{"formula": "Ni(cyclo[CCHCHCHCH]) adsorbed on Ni/Si-terminated NiSi(111)", "xc": "optB88-vdW//rev-vdW-DF2", "remark": "the same calculation in rev-vdW-DF2 missed its lab check", "formation energy (reference species: Ni(s), CH4(g), H2(g)) [eV]": 4.56}
{"formula": "interstitial O in amorphous InGaZnO4 of low density (5.24 g/cm³)", "case": "at a site where it rests at charge 0 as a peroxide ion, with O bonded to Ga at 1.87 Å, Zn at 2.11 Å, and O bonded to Ga at 1.91 Å, In at 2.54 Å, Fermi level at the conduction band minimum, against ½O2", "xc": "HSE06", "remark": "a learned potential made the glass; not checked against measurements, and a related check on crystals missed; one site in one model", "defect formation energy, q = 0 [eV]": 1.19, "defect formation energy, q = -2 [eV]": -1.16}
{"formula": "CH2CNCH2 adsorbed on Si-terminated CoSi2(111)", "xc": "optB88-vdW//rev-vdW-DF2", "remark": "the same calculation in rev-vdW-DF2 missed its lab check", "ΔE_form with CH4, NH3 and H2 gases as the energy reference [eV]": 4.10}
{"formula": "O-site F dopant in amorphous InGaZnO (In/Ga/Zn = 1/3/2)", "case": "site: O, original coordination: 2 Ga (1.86, 1.89 Å) + 1 In (2.19 Å), Fermi level: CBM, reference states: ½F2 and ½O2", "xc": "HSE06", "remark": "a learned potential made the glass; not checked against measurements; one site in one model", "defect formation energy, q = +1 [eV]": -0.20}
{"formula": "SiF3 on the Si-terminated (110) surface of Mo3Si", "xc": "r2SCAN+rVV10//rev-vdW-DF2", "remark": "the same calculation in rev-vdW-DF2 missed its lab check", "ΔE_form with HF, SiH4 and H2 gases as the energy reference [eV]": -4.83}
{"formula": "BHCl adsorbate on Mo(110)", "xc": "RPBE//rev-vdW-DF2", "remark": "the same calculation in rev-vdW-DF2 missed its lab check", "ΔE_form with BH3, HCl and H2 gases as the energy reference [eV]": -2.33}
{"formula": "oxygen vacancy (V_O) in the vicinity of the Al2O3/Al0.25Ga0.75N(0001) interface", "case": "3.6 Å deep in a-Al2O3 on Ga-face Al0.25Ga0.75N (0001), interface 1, 3 Al neighbours, Fermi level at the Al0.25Ga0.75N valence-band maximum, chemical potential from the O2 molecule", "xc": "r2SCAN", "remark": "one site in one model; not checked against measurements", "formation energy (q = 0) [eV]": 6.58}
{"formula": "O-O dimer formed by self-trapped holes (peroxide, defect charge +2) in an amorphous oxide with cation ratio In:Ga:Zn = 2:1:2", "case": "on atoms within a few Å of an O site at the top of the valence band, originally bonded to Zn at 1.97 Å, Zn at 2.01 Å, In at 2.12 Å, In at 2.15 Å, Fermi level at the conduction band minimum, against the perfect film", "xc": "r2SCAN", "remark": "a learned potential made the glass; not checked against measurements, and a related check on crystals missed; one site in one model; the holes would rather be in the valence band", "defect formation energy, q = +2 [eV]": 3.36}